Simulation summary

| Formula | Symmetry | Case | Functional | Remark | Result |
|---|---|---|---|---|---|
| As2Cs2Ni | Cmcm, no. 63 | - | r2SCAN | - | volume 32.4 A^3/atom |
| AgBa7Ga5Se15 | P31c, no. 159 | - | r2SCAN+rVV10 | - | ΔHf -1.58 eV/atom |
| Mo16Ni31Sb | Fmm2 | - | r2SCAN | - | bulk elastic modulus 249 GPa |
| n = 3 Ruddlesden–Popper O10Sr4Ti3 | - | interstitial Cl | r2SCAN, against HSE06's band edges | - | donor energy level below the bottom of the conduction band 2.07 eV; acceptor ionization energy ΔEA from the valence band edge 1.29 eV; depth of the defect's deepest level from the nearer band edge 1.29 eV |
| BaRh5Sb3 | Cmcm | (001) surface | RPA, on RPBE's structures | - | E_ads^RPA(CO) -1.93 eV |
| Mg2NiSc | I4/mmm, no. 139 | (001) facet | r2SCAN | on the ScMg side of (001), next to Mg and Sc | r2SCAN dissociative adsorption energy of H2 (adjacent fragments) -1.05 eV |
| InGaSe2 | P3m1 | - | rev-vdW-DF2 | - | volume 30.6 A^3/atom |
| HeSi12Ti6 | C222, no. 21 | NSP calculation | r2SCAN | - | volume 13.8 A^3/atom |
| CaF5Ga | C2/c, no. 15 | - | r2SCAN | - | total magnetic moment per atom 0.00 μB per atom |
| Au3N20O56Y | P-1, no. 2 | - | HSE06+D3 | - | theoretical energy gap including spin-orbit interaction 3.51 eV; mass density 2.89 g cm⁻³; energy relative to competing phases 8 meV atom⁻¹ |
| inverse trirutile Cr2O6W | - | neutral W vacancy | r2SCAN | - | vacancy-induced change in total magnetic moment 0.00 Bohr magnetons |
| O3SrZn2 | Cmc21, no. 36 | - | HSE06 | - | theoretical smallest direct band-gap energy Eg,dir 3.31 eV; mass density 5.16 g cm⁻³; energy relative to competing phases 7 meV atom⁻¹ |